First-principles data

Li3In2Bi2 (C2/m, No. 12) | vdW-DF | volume per atom: 26.9 A^3/atom